First-principles data

crystal & symmetry & case & theory & remark & electron effective mass m* [m₀] \\
\hline
WMoS2Te2 & Cm & ultrathin sheet, 2-layer-thick film & DFT (LDA) & - & 0.47 \\
Sn2SiGeO8 & Immm & - & DFT (r2SCAN) & - & 0.23 \\
ScIn2AlN4 & P2/m & - & DFT-PBEsol & - & 0.16 \\
BaSrHf2O6 & I-42m & - & DFT-PBEsol & - & 0.61 \\
Li4ZnCdCl8 & F-43m & - & DFT-PBEsol & - & 0.40 \\
Na3AgLi4Se4 & P-43m & - & DFT-PBE & - & 0.22 \\
tungsten disulphide & P6_3/mmc & ultrathin sheet, 1 monolayer & optB88-vdW & - & 0.32 \\
Sr2CdSi2O7 & P-421m & - & RPBE & - & 0.47 \\
Sr2SnTiO6 & Fm-3m & - & RPBE & doubtful & 0.83 \\
Hf2SnS6 & C2/m & - & rev-vdW-DF2 & - & 0.59 \\
Na8TiSiO8 & P1 & - & LAK & - & 0.53 \\
MgCdZnO3 & P2_1/m & - & DFT-PBEsol & - & 0.20 \\
ordered Sc0.5In0.5N & P3m1 & - & r2SCAN+D3(BJ) & - & 0.22 \\
W2MoS5Se & Cm & ultrathin sheet, 2-layer-thick film & GLLB-SC & - & 0.37 \\
Sc3GaBAl3N8 & Pm & - & DFT (LDA) & - & 0.33 \\
TiSiC2 & P63mc & - & DFT-PBE & - & 0.70 \\